First-principles data

We ran rev-vdW-DF2 on Pt(C2H4)F5 adsorbed on the Pt (111) facet (remark: some starts fell apart, so it may be short-lived) and found that its net Bader charge on the adsorbate is -0.73 e, its work function change on adsorption (one adsorbate per 1.29 nm²) is -0.07 eV and its highest harmonic wavenumber of the adsorbate is 3160 cm-1.
When atomic O on the (110) facet of RhAl terminated by both Al and Rh, precovered with 6.9 Al(CH3) per square nanometre (A = 1.01 nm²) is calculated with rev-vdW-DF2 (remark: an adsorbed state may be short-lived), the net Bader charge on the adsorbate is -1.28 e, the work function change on adsorption is 0.01 eV and the highest harmonic wavenumber of the adsorbate is 570 cm-1.
When Co(iPr-dad)2 adsorbed on Si-terminated CoSi2(111) precovered with 2.0 N(CH3)2 per nm² (1.49 nm² cell, iPr-dad: 1,4-diisopropyl-1,4-diazabutadiene) is calculated with rev-vdW-DF2, the net Bader charge on the adsorbate is 0.07 e, the work function change on adsorption is -0.37 eV and the highest harmonic wavenumber of the adsorbate is 3093 cm-1.
When COOH adsorbed on Ru(0001) precovered with 0.6 cymene per nm² (1.59 nm² cell, cymene: p-cymene) is calculated with rev-vdW-DF2, the net Bader charge on the adsorbate is -0.45 e, the work function change on adsorption is 0.11 eV and the highest harmonic wavenumber of the adsorbate is 3530 cm-1.